crystal	space group	theory	net moment [μB/atom]
rhombohedral Ac₂NiMnO₆	No. 148	DFT-r2SCAN	0.5